First-principles data

Mo2SSe3 [Pmn2_1], sheet, 2L by r2SCAN+D3(BJ) → cleaving energy 0.5 J m-2